Ca2Ru3CuGe4 in P-4m2 / r²SCAN / Ru 4d electron count per atom (filled states): 7.6 / centre of gravity of the occupied Ru 4d states with respect to the Fermi energy: -2.21 eV / Cu 3d electron count per atom (filled states): 9.7 / centre of gravity of the occupied Cu 3d states with respect to the Fermi energy: -3.60 eV / Ge 4s electron count per atom (filled states): 1.4 / centre of gravity of the occupied Ge 4s states with respect to the Fermi energy: -9.12 eV
GeB3 in Imma / r²SCAN / Ge 4s electron count per atom (filled states): 1.2 / centroid of the occupied Ge 4s PDOS (E_VBM = 0): -8.14 eV / Ge 4p electron count per atom (filled states): 2.4 / centroid of the occupied Ge 4p PDOS (E_VBM = 0): -2.83 eV / B 2p electron count per atom (filled states): 2.4 / centroid of the occupied B 2p PDOS (E_VBM = 0): -4.58 eV
PbSbO(PO4) in P-1 / r²SCAN / Sb 5p electron count per atom (filled states): 1.5 / centroid of the occupied Sb 5p PDOS (E_VBM = 0): -4.06 eV / P 3p electron count per atom (filled states): 1.0 / centroid of the occupied P 3p PDOS (E_VBM = 0): -5.98 eV / O 2p electron count per atom (filled states): 5.0 / centroid of the occupied O 2p PDOS (E_VBM = 0): -3.67 eV
Zr3C in R-3m / r²SCAN / Zr 4d electron count per atom (filled states): 2.9 / centre of gravity of the occupied Zr 4d states with respect to the Fermi energy: -1.67 eV / C 2p electron count per atom (filled states): 3.3 / centre of gravity of the occupied C 2p states with respect to the Fermi energy: -3.12 eV
C20H18I2N2O6Pd in P-1 / r2SCAN+rVV10 / N 2p electron count per atom (filled states): 2.9 / centroid of the occupied N 2p PDOS (E_VBM = 0): -5.34 eV / H 1s electron count per atom (filled states): 0.6 / centroid of the occupied H 1s PDOS (E_VBM = 0): -6.02 eV / Pd 4d electron count per atom (filled states): 8.9 / centroid of the occupied Pd 4d PDOS (E_VBM = 0): -2.65 eV
Zr2NiPtCu2In2 in P-4m2 / r²SCAN / Zr 4d electron count per atom (filled states): 3.2 / centre of gravity of the occupied Zr 4d states with respect to the Fermi energy: -2.49 eV / Ni 3d electron count per atom (filled states): 8.9 / centre of gravity of the occupied Ni 3d states with respect to the Fermi energy: -1.77 eV / Pt 5d electron count per atom (filled states): 8.9 / centre of gravity of the occupied Pt 5d states with respect to the Fermi energy: -3.72 eV
PtGeTe4 in C2/m / r2SCAN+rVV10 / Pt 5d electron count per atom (filled states): 8.8 / centre of gravity of the occupied Pt 5d states with respect to the Fermi energy: -4.29 eV / Ge 4s electron count per atom (filled states): 1.6 / centre of gravity of the occupied Ge 4s states with respect to the Fermi energy: -8.57 eV / Ge 4p electron count per atom (filled states): 2.5 / Te 5s electron count per atom (filled states): 1.9
Sn3P4 in C2/m / r²SCAN / Sn 5s electron count per atom (filled states): 1.5 / centre of gravity of the occupied Sn 5s states with respect to the Fermi energy: -7.34 eV / Sn 5p electron count per atom (filled states): 2.1 / P 3p electron count per atom (filled states): 3.6 / centre of gravity of the occupied P 3p states with respect to the Fermi energy: -3.68 eV